DFT results

[r²SCAN+rVV10] amorphous SiO2 surface bearing 4.1 OH groups per nm², reaction O-[C4H12NSi]* + MoCl5 → O-MoCl4* + [C4H12NSi]Cl at a full inhibitor layer of bis(dimethylamino)dimethylsilane (bound by SiMe2(NMe2)2 + H* → SiC4H12N* + C2H7N; 2.1 per nm²), less one molecule per cell,, 1.45 nm² periodic slab model (remark: one patch of a glass that a learned potential made; the reference layer relaxed to a lower form; the slab has a lower form): Bader charge of the reacting O atom at the transition state = -1.51 e, Bader charge of the reacting Si atom at the transition state = 2.99 e, Bader charge of the reacting Mo atom at the transition state = 2.13 e, Bader charge of the reacting Cl atom at the transition state = -0.61 e
[r²SCAN+rVV10] amorphous sp²-bonded BN, reaction B-N + NH3 → B-NH2 + H-N of one molecule with one B-N bond, at one 1.46 Å bond picked as typical, with the attacked B bonded to 3 N, and the leaving N to 3 B at angles of 106° and 128° to the bond (remark: barely checked against measurements; the glass is a bond-switching model; other bonds change too; probably about 0.2 eV too low, to judge by coupled cluster on molecules; the highest of 2 saddles): transition-state energy (relative to the free gas and the empty glass) = 1.99 eV